gaseous Cr(C10H21O)3O (C10H21O has SMILES CC(C)(C)C(C)([O-])C(C)(C)C), from the crystal with space group C2/c, 4 formula units per primitive cell by r²SCAN on an unrelaxed geometry taken from a crystal → S = 3/2 state energy relative to S = 1/2 195 kJ mol⁻¹, S = 5/2 state energy relative to S = 1/2 581 kJ mol⁻¹